Computed values

formula & system & theory & remark & adsorption energy penalty vs. the clean surface (positive = weaker binding) [eV] \\
\hline
AlH$_3$(N(CH$_3$)$_3$)* on Cl-precovered Mo(110) (8.0 Cl/nm²) & supercell area of 1.12 nm² & r2SCAN+rVV10//rev-vdW-DF2 & the same calculation in rev-vdW-DF2 missed its lab check on clean surfaces; the layer rearranges into a higher form than its reference, and a lower one may exist; it may split as it lands; an adsorbed state may be short-lived & 1.98 \\